{"compound": "Ni₇SnB₁₆O₃₂", "space_group": "C2, #5", "method": "r2SCAN+U", "formation energy [eV/atom]": -2.21}